[HSEsol] MgSnBi2 (110) surface [I-42d, No. 122], 14.2 Å film: valence band maximum below the vacuum level = 4.72 eV
[HISS+SOC] In3AlAs2Sb2 [P3m1], (11-20) surface, 10.9 Å film: valence band maximum below the vacuum level = 5.16 eV
[DFT-r2SCAN] ordered Mg0.4Cd0.6Se0.6Te0.4 (11-20) surface [R3m, No. 160], 8.8 Å film: valence band maximum below the vacuum level = 5.87 eV
[DFT-PBEsol] Ca4GeS5 (100) surface [I4, No. 79], 13.3 Å film: valence band maximum below the vacuum level = 4.30 eV
[DFT-PBEsol] ordered W0.8Mo0.2S1.2Te0.8, P on the S site (site 2 of 6) in a sheet, 1 in 18 (remark: doubtful): valence band maximum below the vacuum level = 4.87 eV
[DFT-PBEsol] SrSeO3 (001) surface [P2_1/m, No. 11], 12.5 Å film: valence band maximum below the vacuum level = 5.64 eV
[rVV10] YGaI4 [C2/m, No. 12], ultrathin sheet, 1 layer: valence band maximum below the vacuum level = 5.62 eV
[DFT-HSE06] powellite (CaMoO4), (101) facet, 4.7 Å film: valence band maximum below the vacuum level = 8.27 eV
[optB86b-vdW] MgCdSTe [R3m], (11-20) surface, 10.8 Å film: valence band maximum below the vacuum level = 5.43 eV
[r2SCAN+rVV10] CdCl2-type CoCl2, ultrathin sheet, 1 layer: valence band maximum below the vacuum level = 6.90 eV
[DFT (LDA)] Bi2SSe2, sheet (remark: doubtful): valence band maximum below the vacuum level = 6.51 eV
[DFT (LDA)] HfSnS4 [C2/c, No. 15], ultrathin sheet, 2 layers: valence band maximum below the vacuum level = 6.85 eV